PBE gives ZrSiC2 (P3m1, #156) a hole effective mass (harmonic mean over directions) of 0.635 m₀, an isotropic shear modulus μ (Hill approximation) of 29.45 GPa, an isotropic Young's modulus in the Voigt–Reuss–Hill (VRH) scheme of 83.20 GPa, a single-crystal elastic constant C11 of 269.2 GPa and a single-crystal elastic constant C12 of 90.97 GPa.
PBE+D3(BJ) predicts that MoHfS4 (P-6m2, #187) has a bulk modulus of 53 GPa.
PBE gives Mn2PBr (Cm, #8) (+2% strain applied along the [100] axis) a density of states within about 0.4 eV of the Fermi energy of 0.383 states/eV per atom, a highest spin moment of any atom of 3.643 μ_B, a strain energy per atom of 1.057 meV atom⁻¹ and a uniaxial stress (+ tensile, − compressive) of 1.049 GPa.
r2SCAN gives NiCoIrSi6 (I4mm, #107) a density of states within about 0.2 eV of the Fermi energy of 0.286 states/eV per atom.
PBEsol gives Pt2LaSi (R-3m, #166) a density of states within about 0.2 eV of the Fermi energy of 0.454 states/eV per atom and an average Fermi velocity of 6.182 10⁵ m/s.
PET-OMat-S (machine-learned potential) predicts that ordered Ge0.1Si0.9 (Cm, #8) (remark: without LO-TO splitting) has a top zone-centre optical mode of 499 1/cm.
r2SCAN+D4 gives a 2D slab of GaAs an ionisation energy of 5.4 eV.
HSEsol predicts that Al2Ga2InScN6 (Cm, #8) (biaxially strained by +1% in the (100) plane) has a calculated energy band gap of 3.1 eV.
PBEsol gives ordered PbSe0.5Te0.5 (R3m, #160) (in the Hg2SeTe lattice) (remark: without LO-TO splitting) a top zone-centre optical mode of 141 1/cm.
CHGNet 0.3.0 (machine-learned potential) predicts that Pb2W (P6_422, #181) has an average volume per atom of 24 Å³/atom.
GW (G₀W₀@PBE) gives TiCaO3 (Pm-3m, #221) (in the PbTiO3 lattice) a calculated minimum vertical band gap of 3.673 eV. Experimentally, unstrained TiCaO3 (orthorhombic perovskite, Pnma) has a smallest direct gap of 3.5 eV (Gamma-Gamma, approximate).
PBE gives RuMoSr2Ba2O8 (Amm2, #38) (biaxially strained by -2% in the (001) plane) (remark: doubtful: the gap is so narrow that the bands may be crossed or inverted) a calculated minimum vertical band gap of 0.575 eV.